Formula; Symmetry; Method; Hole effective mass (harmonic mean over directions) [m0]
C16H11IO; P1; r2SCAN+D3(BJ); 2.400